| Compound | Symmetry | System | Theory | Remark | Result |
|---|---|---|---|---|---|
| Ge-Ge bond cleavage by F⁻ in the germanium cluster model Ge(GeH₃)₃-GeH₃ in water | - | direct reaction in 1 M etchant without forming an adduct, 3 extra explicit solvent waters | ωB97M-V/SMD//B3LYP-D4 | this method missed its lab check | ΔG of the reactant complex vs. separated reactants (25 °C) 33.3 kJ/mol; ΔG(INT) relative to isolated reactants (bond cleaved, new group on central atom, T = 25 °C) 144.0 kJ/mol; Gibbs free energy of TS2 (Ge–O bond formation with H transfer) relative to the separated reactants at 25 °C 169.9 kJ/mol; product-complex free energy at 25 °C, referenced to the free reactants 82.6 kJ/mol |
| a-SiO₂ (4.1 OH/nm²) | - | reaction O-H* + Al(iBu)3 → O-Al(iBu)2* + isobutane (Al(iBu)3 = triisobutylaluminium), slab cell with a surface area of 1.45 nm² | r²SCAN+rVV10 | this method missed its lab check on barriers; one patch of a glass that a learned potential made; the adsorbed and transition states count from slightly different forms of the surface; the reference surface relaxed to a lower form; the slab has a lower form | E_a from the adsorbed state 0.38 eV |
| indium gallium oxide (amorphous, 3 In per 1 Ga) | - | O atom (bonded to 4 In; 3.97 Å from the defect) at interstitial H (charge -1; as H on metal; nearest metals Ga at 1.5 Å, In at 2.3 Å, In at 2.5 Å, In at 3.3 Å and Ga at 3.4 Å) | LAK on r²SCAN geometries | such values missed their lab check; a learned potential made the glass; usually not the lowest form at this charge; includes a lasting rearrangement of the glass | nuclear quadrupole coupling constant C_Q of ¹⁷O -1.47 MHz |
| gaseous SbS2 | - | name: antimony disulfide | ωB97X-D3(BJ) | - | charge on the Sb atom from Hirshfeld population analysis (HPA) 0.43 e; Hirshfeld partial charge on each sulfur atom -0.22 e; Hirshfeld spin population ρ_spin(Sb) 0.28; Hirshfeld spin density on each sulfur atom 0.36 |
| ferroelectric t-BaTiO₃(001) (P4mm) between (001)-oriented iron plates with no voltage across them | - | 17 cation layers, BaO-terminated, bcc Fe strained to match the film, abrupt interfaces, single domain | r²SCAN+rVV10 | not checked against measurements; sensitive to the k-mesh; carriers spilled into the film in r2SCAN+rVV10, so barriers and fields reflect a pinned band edge, not the interface | electric displacement field (D) at the film midplane 24.6 μC/cm2 |
| gas-phase reaction HfCp2Cl2 → HfCpCl2 + Cp | - | - | a collision-limit estimate on r²SCAN-D4//PBE0-D3(BJ) with Lindemann falloff | not checked against measurements | log10(k_max / s⁻¹) at 300 °C in 100 Pa N₂, with k_max an upper bound on the rate constant -11.7 |
| the gas-phase dissociation N2F2 → NF + NF | - | parent molecule: difluorodiazene | r²SCAN-D4//ωB97X-D3(BJ) | not checked against measurements | bond dissociation energy (BDE) at 0 K 3.68 eV |
| carbon-doped oxide (SiCOH) with one CH3 per Si (amorphous Si₂₂C₂₂O₃₃H₆₆ model) | - | reaction Si-CH3 + HCl → Si-Cl + CH4 of one molecule with one Si-CH3 bond, one bond chosen as representative, 1.84 Å long, coordination 3 O + 1 C at the attacked Si and 3 H + 1 Si at the leaving C, angles to the bond at that C 110°, 111°, 112° | rev-vdW-DF2 on r²SCAN+rVV10 geometries | barely checked against measurements; the glass is a bond-switching model; probably about 0.2 eV too low, to judge by coupled cluster on molecules | saddle-point energy (isolated molecule + pristine glass taken as zero) 1.66 eV; activation energy E_a from the lowest-energy pre-reaction state at the bond 2.06 eV |
| [Al(C₂H₄NO₂)₂(H₂O)₂]+ in water | - | octahedral, singlet, ligand bound by 2 amine N and 2 carboxyl O; ligand, in any protonation state: glycinate | B3LYP-D4/C-PCM with no outer waters | - | largest harmonic wavenumber 3805 1/cm |
| clean (001) surface of C54-TiSi₂ | - | reaction MoCl5 → MoCl4* + Cl* at a full inhibitor layer of (dimethylamino)trimethylsilane (bound by SiMe3(NMe2) → SiC3H9* + C2H6N*; 1.3 per nm²), 1.57 nm² supercell, gas pressure 10 Pa | transition-state theory on rev-vdW-DF2//r²SCAN+rVV10 | not checked against measurements; from a constrained structure, not a true saddle; other bonds change too; the slab has a lower form; with estimated vibrations | log10 of the reverse rate constant in s⁻¹ at 400 °C 5.0 |
| Al | Fm-3m | F_Al–H_i pair (with F off-center), cell with 108 lattice sites, solute–solute distance 2.66 Å, 1 bridging host atom, F 3-fold and H 4-fold coordinated to Al | DFT-r2SCAN | - | relaxation volume change ΔV_rel on pairing 1.2 Å^3; largest shift in position of any host atom 0.32 Å; F Bader charge -1.04 e; nearest F–Al separation 1.90 Å; offset Δr(F) from the lattice site 1.65 Å; H Bader charge -1.13 e |
| Si | - | Ni on a lattice site, charge +1, spin 1/2, about C3v symmetry, nucleus: Ni with 4 Si at 2.28 to 2.29 Å, part of the defect and with the most spin | DFT-HSE06 | transition-metal guests' couplings missed their lab check; sensitive to the k-mesh; rough, as it's sensitive to the k-mesh; the orbital term is left out, and may be large | b(⁶¹Ni) (A∥ = a_iso + 2b) -28.7 MHz |